{"compound": "zinc-blende aluminium phosphide", "space_group": "F-43m", "system": "Mg substituting for Al (MgAl)", "method": "DD-RSH-CAM", "remark": "this charge state isn't settled", "nearest-neighbour Mg–P distance, charge state 0 [Å]": 2.45, "displacement of Mg from the lattice site in charge state 0 [Å]": 0.00}
{"compound": "GeO2/Ge(001) system", "system": "interface 1", "method": "r²SCAN", "remark": "one small model of the interface; the same calculation in HSE06 missed its lab check", "ΔEv (Ge VBM − a-GeO2 VBM) [eV]": 2.88, "conduction band offset (CBO) of amorphous GeO2 relative to Ge, positive if the amorphous GeO2 CBM is higher [eV]": 0.79}
{"compound": "an O vacancy holding one H in amorphous In-Ga-Zn oxide (In:Ga:Zn = 1:1:2)", "system": "mean over sites, Fermi level at the conduction band minimum, against ½O2 and ½H2", "method": "DD-PBE0", "remark": "a learned potential made the glass; not checked against measurements", "energy of formation for charge state +1 [eV]": 3.65}
{"compound": "ceria (CeO2)", "space_group": "Fm-3m", "system": "interstitial F", "method": "r²SCAN", "Q_Bader(F), q = -1 [e]": -0.77}
{"compound": "gaseous TaBr4", "system": "10 Pa in 100 Pa of N2", "method": "unimolecular rate theory on r2SCAN-D4//PBE0-D3(BJ)", "remark": "the same calculation in ωB97M-V missed its lab check on main-group rates; a ground state's spin is unsure", "log10 of the upper limit to the total single-step unimolecular decomposition rate in s⁻¹ at 100 °C": -35.3, "log10 of the upper limit to the total single-step unimolecular decomposition rate in s⁻¹ at 200 °C": -24.4, "log10 of the upper limit to the total single-step unimolecular decomposition rate in s⁻¹ at 300 °C": -17.5, "log10 of the upper limit to the total single-step unimolecular decomposition rate in s⁻¹ at 400 °C": -12.8}
{"compound": "[Sc(OH)3(H2O)3] in aqueous solution", "system": "distorted octahedral, singlet", "method": "B3LYP-D4/C-PCM with no outer waters", "largest harmonic wavenumber [1/cm]": 3838}
{"compound": "HfO2:Gd (Pca2₁, 6.25% cation-site substitution, 1.56% of O sites vacant for charge balance)", "system": "(111) film at -1% biaxial strain, one quasi-random Hf30Gd2O63 cell", "method": "r²SCAN", "remark": "not checked against measurements", "a lattice parameter [Å]": 5.239, "lattice parameter b [Å]": 5.033, "lattice constant c [Å]": 5.084}
{"compound": "Si3Ge (P-4m2) with P on 12.5% of the Ge sites (1.5×10²¹ cm⁻³)", "system": "ordered alloy, periodic array of neutral dopants, at the undoped r2SCAN lattice, no spin-orbit coupling", "method": "r²SCAN", "remark": "not checked against measurements; the sampled k-points may miss some valleys", "Fermi level relative to the conduction band minimum [eV]": 0.536}
{"compound": "reaction of adsorbed HBr with adsorbed O to form adsorbed OH and adsorbed Br on tungsten (110)", "method": "harmonic transition-state theory on rev-vdW-DF2", "remark": "this method missed its lab check on barriers; no saddle, as the path falls straight to the products", "log10(kf/s⁻¹) at 200 °C, per site at unit coverages": 13.0, "log10(kf/s⁻¹) at 300 °C, per site at unit coverages": 12.8, "log10(kf/s⁻¹) at 400 °C, per site at unit coverages": 12.6, "log10 of the site-normalized backward rate constant in s⁻¹ at unit coverages, 300 °C": 4.0}
{"compound": "Cu substituting for one Si atom at a depth of 4.5 Å in Si-terminated CoSi2(111)", "method": "rev-vdW-DF2", "remark": "this method missed its lab check on pure metals; the thin clean slab is slightly more stable with its upper planes slid", "ΔE_sub (Cu from Cu(s), Si to Si(s)) [eV]": 1.22, "segregation energy relative to the equivalent site 6.1 Å below the surface (negative if this site is favored) [eV]": -0.01}
{"compound": "thermal ALD of Mo on Mo(110) from MoBr4, then CH3CH(CH3)OH", "system": "doses: 10 Pa for 2 s then 100 Pa for 10 s, with 5 s purges", "method": "a mean-field microkinetic model on RPBE//rev-vdW-DF2 (worse than guessing on published processes)", "remark": "this model missed its lab check; etching; that may be false, as this functional puts deposition too far uphill; etching may be this functional's error", "net Mo deposition per ALD cycle at 400 °C [atoms/nm²]": -1.0}
{"compound": "bare Cu(111)", "system": "reaction HfCp(NMe2)3 → C11H22HfN3* + H* (by C-H scission; HfCp(NMe2)3 = (cyclopentadienyl)tris(dimethylamido)hafnium) at a full inhibitor layer of hexafluoroacetylacetone (enol) (bound by Hhfac → C5HO2F6* + ½ H2; 2.7 per nm²), less one molecule per cell,, 1.48 nm² cell, gas at 10 Pa", "method": "transition-state theory on optB88-vdW//r2SCAN+rVV10", "remark": "not checked against measurements; a product has no bond to the surface, and might desorb; an unconfirmed saddle; the inhibitors move aside, over an unknown barrier; with estimated vibrations", "lg(k_rev/s⁻¹), T = 250 °C": 9.1}
{"compound": "bare AlN(10-10)", "system": "etch step *NH2 + *NH → *N + NH3(g) (NH3 forming from NH2 and a neighbouring NH; once the site has reacted with 3 HF), 0.93 nm² cell", "method": "transition-state theory on rev-vdW-DF2//r2SCAN+rVV10", "remark": "not checked against measurements; the initial surface may have a lower form; the products lie above the transition state", "log10 of the rate coefficient for barrier crossing in s⁻¹ at 25 °C": -33.8, "log10 of the rate coefficient for barrier crossing in s⁻¹ at 250 °C": -13.5, "log10 of the rate coefficient for barrier crossing in s⁻¹ at 600 °C": -2.6}
{"compound": "clean Ru(0001)", "system": "reaction [C2H3O2]* + Ru(EtCp)(dmpd) → dmpd* + [C2H3O2]Ru(EtCp)* (Ru(EtCp)(dmpd) = (2,4-dimethylpentadienyl)(ethylcyclopentadienyl)ruthenium) at a full inhibitor layer of acetic acid (bound by AcOH → C2H3O2* + ½ H2; 7.6 per nm²), less one molecule per cell,, 1.57 nm² cell", "method": "rev-vdW-DF2//r2SCAN+rVV10", "remark": "not checked against measurements; from a constrained structure, not a true saddle", "energy of the transition state with respect to the separated reactants [eV]": 4.61, "activation energy Ea referenced to the adsorbed state [eV]": 5.07}
{"compound": "YRu4Sn6", "space_group": "I-42m", "system": "r2SCAN structure", "method": "GGA-PBEsol", "ρ₀λ product along a (constant mean free path approximation) [×10⁻¹⁶ Ω m²]": 41.9, "product of bulk resistivity and electron mean free path for current along c, with constant mean free path [×10⁻¹⁶ Ω m²]": 34.3, "constant-mean-free-path ρλ (harmonic mean over the three principal axes) [×10⁻¹⁶ Ω m²]": 39.0}
{"compound": "CH3N(CH)CH2CN(CH3)CH3(ads) on Co(0001)", "method": "rev-vdW-DF2", "remark": "this method missed its lab check", "formation energy E_f with respect to gaseous CH4, NH3 and H2 [eV]": 5.78}